DFT results

Se2F (space group P1) by HSE06 → computed Eg 1.85 eV
Bi2OsO6 (space group P-1) by HSE06 → computed Eg 0.00 eV
NaSnMoF6 (space group P-31c) by HSE06 → computed Eg 3.75 eV
K2NiSe2 (space group Immm) by HSE06 → computed Eg 1.99 eV
Zr6O (space group P-31m) by r²SCAN → computed Eg 0.00 eV
La8IrAl2 (space group C2/m) by r²SCAN → computed Eg 0.00 eV
C12H10Cu2N4O8 (space group P21/c) by HSE06 → computed Eg 3.41 eV
BaSr2Ag2Sn2 (space group R-3m) by HSE06 → computed Eg 0.00 eV